DFT results

[PET-OMAD-S (machine-learned potential)] Si4 Ta2 Ti1 Zr1 [Pm]: mean atomic volume = 15.4 Å3/atom
[DFT-LDA] Fe1 Pt4 Zn1 [P4/mmm]: calculated E_gap = 0.00 eV
[TASK] Ag3 S3 Ta1 Te1 [R3m]: calculated E_gap = 2.27 eV
[PBEsol0] Al3 In1 N1 P3 [Pmm2]: calculated minimum direct band gap = 2.322 eV
[GGA-PBEsol] Al1 Co1 S7 Y3 [P63]: total magnetic moment per atom = 0.08 μB per atom
[DFT-LDA] Ir7 Sb1 [Fm-3m]: electronic DOS in a window of about ±0.4 eV centered on the Fermi energy = 0.755 states/eV per atom
[MN15-L] Al3 Hf2 Mn4 [P-3m1]: electronic DOS in a window of about ±0.2 eV centered on the Fermi energy = 0.685 states/eV per atom, spin polarization near EF = -43.03 %, max. atomic spin moment ms = 3.495 μB
[r²SCAN] Fe4 Mo1 Ta1 [P-3m1] (remark: doubtful: it includes the strain energy of another functional's geometry): E_form = 0.12 eV/atom
[r²SCAN+D3(BJ)] Pt3 Se8 Ta1 [C2/m], ε_[001] = -1.6%, uniaxial: lattice parameter a = 23.87 Å, unit-cell parameter b = 3.691 Å, c-axis length = 6.263 Å, density = 8.752 g/cm³, mean distance to the closest neighbouring atom = 2.520 Å, minimum first-shell coordination distance d_min of Ta = 2.561 Å
[GGA-PBEsol] C1 Cr2 In1 [R3m]: second-order elastic constant C13 = 104.7 GPa, second-order elastic constant C33 = 323.7 GPa, second-order elastic constant C44 = 97.01 GPa, Poisson's ratio from the Hill-averaged bulk and shear moduli = 0.255, polycrystalline longitudinal sound velocity = 6.379 km s⁻¹, polycrystalline transverse sound velocity = 3.660 km s⁻¹
[GGA-PBEsol] Ge1 Hf2 [I4/mcm], (110) in-plane biaxial strain of +1.6%: elastic strain energy = 8.296 meV atom⁻¹, average in-plane normal stress (+ tensile, − compressive) = 4.322 GPa
[GGA-PBEsol] As4 Cd1 Cu1 Ge2 [I-4], (001) in-plane biaxial strain of +1.2%: elastic strain energy = 1.552 meV atom⁻¹, average in-plane normal stress (+ tensile, − compressive) = 0.794 GPa
[PET-OMat-S (machine-learned potential)] F6 Os1 Rb1 [R-3m]: softest optical mode frequency at q = 0 (negative if unstable) = -57.13 cm-1
[r²SCAN] PtPdGe2 [Pmn21]: maximum first-shell bond length around platinum = 3.007 Å
[HSE06+D3(BJ)] In2B3N4As [Imm2]: calculated E_gap = 0.00 eV
[r²SCAN+D3(BJ)] BiSb3S3 [R-3m], +1% biaxial strain in the (0001) plane: electronic DOS in a window of about ±0.4 eV centered on the Fermi energy = 0.088 states/eV per atom, elastic strain energy = 1.542 meV atom⁻¹, average in-plane normal stress (+ tensile, − compressive) = 0.893 GPa